Computed values

With r2SCAN+rVV10, we obtain for the band of the bend of SiH bonded to three Si (4 modes per cell) at the reacting site before the step BH3(g) + H* → BH2* + H2(g) (at a surface Si atom) on H-terminated Si(001)-(2×1) (2.4 nm² cell) (remark: not checked against measurements) an infrared band strength per cell for out-of-plane polarisation of 0.4 km/mol.

Calculations on the bimolecular gas-phase addition step SiH2Cl2 + OsO4 → OsO3(SiH2ClO)Cl with ωB97M-V//ωB97X-D3(BJ) yield an Eckart-barrier tunneling enhancement factor at the highest saddle point at 100 °C of 1, an Eckart-barrier tunneling enhancement factor at the highest saddle point at 200 °C of 1, an Eckart-barrier tunneling enhancement factor at the highest saddle point at 300 °C of 1 and an Eckart-barrier tunneling enhancement factor at the highest saddle point at 400 °C of 1.

Calculations on Al on the Zn site paired with an In-site vacancy in IGZO [P2/m, No. 10] (with its cations ordered, on the In site with 6 O neighbours at a mean 2.19 Å, net spin 1 μB at charge -1 and 0 μB at charge -2) with DD-r2SCAN + one-dimensional multiphonon theory with HSE06 coupling (remark: such values missed their lab check badly, and real capture can be far faster) yield an electron capture cross-section σ_n at 300 K via direct multiphonon emission, defect charge q = -1 before capture of 9.8e-19 cm².

With HSE06-D3(BJ), we obtain for the band of the O-H stretch of weakly hydrogen-bonded OH bonded to Si (one mode per cell) at the reacting site before the step O-H* + SiMe3(NMe2) → O-SiMe3* + HNMe2 on α-quartz SiO2(10-10) covered with vicinal silanols at a density of 7.6 nm⁻² (1.3 nm² cell) (remark: not checked against measurements) an infrared band strength per cell for out-of-plane polarisation of 11 km/mol.

Calculations on a 2-atom Mg cluster on the hydroxylated m-HfO2 (-111) surface, with terminal and bridging OH coverages of 2.3 and 2.3 nm⁻² (lowest form found, unreacted with the surface) with HSE06+D3(BJ)//r2SCAN+rVV10 (remark: the same calculation in r2SCAN+rVV10 missed its lab check; may include a change of the surface itself) yield a per-atom dissociation energy of the supported cluster into isolated adatoms of 0.32 eV, an energy to remove one atom from the cluster as an isolated adatom of 0.64 eV and an energy released per atom on forming the adsorbed cluster from free gas-phase atoms (positive if exothermic) of 1.06 eV.

Calculations on Ag hopping along the Rh/TiN coincidence interface (Rh(111) ∥ TiN(111), Ti-terminated) (matched at 16:13 surface cells, rotated by 13.9°, TiN strained by -0.4% and -0.4%) with RPBE (remark: the same calculation in r2SCAN missed its lab check; an idealized interface) yield an energy of Ag in the substitutional position above its ground-state configuration there of 0.00 eV.

Calculations on the reaction Ru(CH2CHCHCH2)(PhEt)* → Ru(CH2CHCHCH)(PhEt)* + H* on Ru(10-15) precovered with 5.9 CO per nm² (1.69 nm² cell, PhEt: ethylbenzene) with r2SCAN+rVV10//rev-vdW-DF2 (remark: the same calculation in rev-vdW-DF2 missed its lab check on clean surfaces' barriers; an adsorbed state may be short-lived) yield an activation energy (E_a) relative to the adsorbed reactant state of 0.59 eV.

Calculations on a S monomer on Au(100) with PBEsol (remark: not checked against measurements) yield a ΔE_ads from the free atom (negative = exothermic) of -4.271 eV.

Calculations on vacant N site near the junction of Si3N4 with the (001) surface of Si (0.3 Å into the amorphous Si3N4 from interface 1) with r2SCAN (remark: one site in one model; the carrier is trapped on other atoms nearby; the defect moves or rebonds away from this site; the same calculation in HSE06 missed its lab check) yield a 0/-1 trap level above the silicon valence band edge of 0.27 eV.

Calculations on the surface step SiH4* + I* → SiH3* + HI* on Si-terminated tetragonal MoSi2(112) with 5.6 I per nm² already adsorbed (1.24 nm² cell) with harmonic transition-state theory on optB88-vdW//rev-vdW-DF2 (remark: the same calculation in rev-vdW-DF2 missed its lab check on clean surfaces' barriers; the surface itself rearranges; the search may have missed a lower arrangement of the layer) yield a log10 k_b (s⁻¹ per site, unit coverages) at 300 °C of 4.6.

With r2SCAN on HSE06 geometries, we obtain for Mn on the Al site in wurtzite aluminum nitride (charge 0, spin 2, about C3v symmetry, nucleus: Al with 4 N at 1.86 to 1.90 Å, 3.13 Å from the atom with the most spin, mean of 6 alike) (remark: the isotropic part lacks core polarization) an a_iso(²⁷Al) of 5.04 MHz and a ²⁷Al anisotropic hyperfine constant b (A∥ = a + 2b) of 0.67 MHz.

With HSEsol, we obtain for Ca on the Ga site paired with F on the O site in beta-gallium oxide (in its lowest form at each charge) (remark: not checked against measurements) a charge-state +1 relaxation volume, Fermi level pinned to the valence band edge of 10.6 Å3 and a ΔV_rel (q = +1, E_F = E_C) of 17.7 Å3.